Calculated properties

compound	functional	magnetic moment [μB per atom]
anti-CdI2-type dititanium monoxide	rev-vdW-DF2	0.00